Simulation summary

| crystal | case | functional | core-level Ir 4f7/2 binding energy (from the Fermi level, calibrated to one measured line) [eV] | core-level Ir 4f7/2 binding-energy shift (relative to the substrate's own line) [eV] | initial-state part of the Ir 4f7/2 shift (relative to the substrate's own line) [eV] | final-state (screening) part of the Ir 4f7/2 shift (relative to the substrate's own line) [eV] |
|---|---|---|---|---|---|---|
| (111) surface of iridium with 25% of its fcc hollows occupied by oxygen in a 2×2 superstructure | surface Ir atom (bonded to 9 Ir, and to N of the adsorbate; 1.0 Å below the adsorbate-free surface's top heavy atom) beside intact adsorbed NO, coverage 0.98 per nm² | r2SCAN ΔSCF on r2SCAN+rVV10 geometries | 61.65 | 0.84 | 0.61 | 0.23 |